Calculated properties

Ag3BiS2Te2 (C2) | PET-OMat-S (machine-learned potential) | lowest zone-center optical phonon frequency (negative if imaginary) 24.48 1/cm
TbRu2B2 (I4/mmm) | PBEsol | lowest zone-center optical phonon frequency (negative if imaginary) 100.8 1/cm
TiAgB (titanium silver boride) (Cmcm), ε_biax = +1.2% in the (100) plane | MACE-MPA-0 (machine-learned potential) | lowest zone-center optical phonon frequency (negative if imaginary) 105.0 1/cm
ordered HgSe0.8Te0.2 (R3m) | PET-OMAD-S (machine-learned potential) | lowest zone-center optical phonon frequency (negative if imaginary) 14.19 1/cm